Compound	Symmetry	Functional	Result
triclinic Cs3NbF6	P-1	r²SCAN	splitting between the top valence band and the next same-spin band 0.00 eV
cubic VMo3	Fm-3m	r²SCAN	spectral reflectance R(λ) at 450 nm 57 %; spectral reflectance R(λ) at 550 nm 59 %; spectral reflectance R(λ) at 633 nm 60 %; spectral reflectance R(λ) at 650 nm 61 %
orthorhombic Ba2AuUS5	Cmc21	r2SCAN+rVV10	occupied U 5f band center relative to the Fermi level -1.19 eV; n(S 3p) per atom summed over filled states 4.8; occupied S 3p band center relative to the Fermi level -2.60 eV
tetragonal Ta2Co2Zn	P4/mbm	r²SCAN	DOS at E_F 0.35 per eV per atom